Calculated properties

| Crystal | System | Method | Remark | Hf 4f7/2 core ionization energy (relative to the vacuum level of the surface with no adsorbate, calibrated using one experimental peak) [eV] |
|---|---|---|---|---|
| pristine monoclinic HfO2(-111) | surface Hf atom (bonded to 6 O, and to C of the adsorbate; 0.8 Å below the adsorbate-free surface's top heavy atom) beside intact adsorbed GaMe3, at a coverage of 0.76/nm² | PBEsol ΔSCF on r²SCAN+rVV10 geometries | its lab check passed, but had no case like this; its calibration, in a metal, may not carry over; less sure for a transition metal in a compound | 21.29 |